{"compound": "Ge-Si bond oxidation by HO₂⁻(aq) (Ge(OSiH₃)₂(SiH₃)-SiH₃ cluster, model for SiGe under native oxide)", "system": "3 further explicit waters, etchant at 1 mol/L, multistep oxidation", "method": "ωB97M-V/SMD//B3LYP-D4", "remark": "this method missed its lab check; no saddle was found, so a constrained structure stands in for it", "electronic energy of TS2 (Ge-Si bond cleavage) relative to the separated reactants [kJ/mol]": -73.6}
{"compound": "amorphous SiO₂ with a methylated surface, used as a model of SiOCH, having 2.8 Si-CH₃ and 1.4 OH per square nanometer", "system": "tetrakis(dimethylamido)hafnium adsorbed on a full inhibitor layer of (dimethylamino)trimethylsilane (bound by SiMe3(NMe2) + H* → SiC3H9* + C2H7N; 0.7 per nm²), 1.45 nm² cell", "method": "transition-state theory on ωB97M-V//r2SCAN+rVV10", "remark": "not checked against measurements; one patch of a glass that a learned potential made; the slab may have a lower form; with estimated vibrations", "Arrhenius activation energy of molecular desorption at 250 °C [eV]": 0.85, "decadic logarithm of the molecular desorption rate constant in s⁻¹ at 150 °C": 9.0, "decadic logarithm of the molecular desorption rate constant in s⁻¹ at 250 °C": 11.0, "decadic logarithm of the molecular desorption rate constant in s⁻¹ at 350 °C": 12.2}
{"compound": "rhodium aluminide (RhAl)", "space_group": "Pm3̄m", "system": "(111) surface plane, 15.5 Å slab, relaxed in the 1×1 cell, cut between atomic planes 0.86 Å apart, with Al outermost on one side and Rh on the other, on the side cut with Rh outermost, for the Al atom 0.64 Å below the outermost atom", "method": "r2SCAN meta-GGA", "atomic displacement along the outward surface normal from the bulk-truncated position [angstrom]": 0.03, "lateral atomic relaxation from the bulk-truncated position [angstrom]": 0.00, "QTAIM atomic charge [e]": 1.78, "minimum Al-Rh distance [angstrom]": 2.514}
{"compound": "a C dangling bond (backed by three Si) with added F near the interface of SiO2 on the polar faces of 4H-SiC (model 3)", "system": "0.9 Å into the 4H-SiC from interface 2, the C face, (000-1), of 4H-SiC against SiO2", "method": "HISS", "remark": "one site in one model; a metastable level in HSE06; a lower structure may be missing; a nearby site is lower; a lower state of another sort isn't counted; includes a wider rearrangement of the stack; the same calculation in HSE06 missed its lab check", "(-1/-2) charge transition level above the VBM of 4H-SiC [eV]": 2.97}
{"compound": "the Σ15 (5-12)[11-2] symmetric tilt grain boundary in bcc Nb", "method": "r2SCAN meta-GGA", "radius of the largest sphere that contains no nucleus [angstrom]": 2.12}
{"compound": "orthorhombic Pca2₁ HfO₂", "system": "(011) film at +3% biaxial strain, single domain, axis 1 the long one and 3 along the polarization as counted from fluorite", "method": "DFT-LDA", "remark": "not checked against measurements", "elastic stiffness coefficient c11 (Voigt notation) [GPa]": 279, "elastic stiffness coefficient c22 (Voigt notation) [GPa]": 368, "elastic stiffness coefficient c33 (Voigt notation) [GPa]": 368, "elastic stiffness coefficient c23 (Voigt notation) [GPa]": 112, "elastic stiffness coefficient c13 (Voigt notation) [GPa]": 72, "elastic stiffness coefficient c12 (Voigt notation) [GPa]": 102}
{"compound": "the gas-phase reaction TiI → Ti + I", "method": "PBE0-D3(BJ)", "reactant Ti-I distance to the leaving group [angstrom]": 2.622, "total bond order to the leaving ligand (Wiberg-Mayer analysis)": 0.87, "reciprocal of the compliance constant of the bond that breaks [N/m]": 132, "sum of Bader atomic charges over the leaving ligand in the reactant [e]": -0.67, "electronic dissociation energy to unrelaxed fragments [kJ/mol]": 350}
{"compound": "gas-phase ion-pair formation e⁻ + Ta(NtBu)(NMe2)2 → Ta(NtBu)(NMe2)⁺ + NMe2⁻ + e⁻", "method": "PBE0-D3(BJ)//ωB97X-D3(BJ)", "remark": "not checked against measurements", "thermochemical onset at 0 K [eV]": 9.40}
{"compound": "disordered RuO2 layer on Ru(0001), with 3.8 OH per nm² (a model of ruthenium's native oxide) versus amorphous SiO2 with 4.1 OH per nm²", "system": "initial uptake of tricarbonyl(trimethylenemethane)ruthenium after the inhibitor (dimethylamino)trimethylsilane (100 Pa; a full layer wherever it stays), precursor at 10 Pa", "method": "transition-state theory on rev-vdW-DF2//r2SCAN+rVV10 (no better than guessing on published processes)", "remark": "this method missed its lab check on sticking probabilities; first steps on ideal surfaces, not a film's selectivity; one patch of a glass that a learned potential made; the limits are for a further step that takes 1 s or no time; the reference surface relaxed to a lower form; the slab has a lower form; this approach missed its lab check on selectivity; uptake on SiO2 is rough; uptake on oxidised Ru is rough", "lower limit of log10 of the uptake rate on oxidised Ru over that on SiO₂ at 150 °C": 8.6, "lower limit of log10 of the uptake rate on oxidised Ru over that on SiO₂ at 250 °C": 7.0, "upper limit of lg(R_Ru,ox/R_SiO₂) at T = 150 °C": 13.8, "upper limit of lg(R_Ru,ox/R_SiO₂) at T = 250 °C": 12.6}
{"compound": "TiSi2", "space_group": "Fddd", "system": "W on Ti's site", "method": "optB86b-vdW on r2SCAN geometries", "remark": "not checked against measurements", "W impurity formation energy, referenced to bulk W and bulk Ti [eV]": 0.58}
{"compound": "gas-phase reaction [AgBr]2 → 2 AgBr", "method": "ωB97M(2)//PBE0-D3(BJ)", "remark": "not checked against measurements", "Δ_dissH(298 K) [kJ/mol]": 191.8}
{"compound": "H at an interstitial site in amorphous In-Ga-Zn oxide (In:Ga:Zn = 4:2:3 at. ratio)", "system": "mean over 5 sites with 2 In + 1 Zn around the hydroxyl's O, Fermi level at the conduction band minimum, against ½H2", "method": "HSE06 hybrid DFT", "remark": "a learned potential made the glass; not checked against measurements", "energy of formation for charge state +1 [eV]": -0.87}